Formula; Space group; Theory; Average volume per atom [Å^3/atom]
SnSrSSe; P4/mmm, no. 123; r²SCAN0; 27.5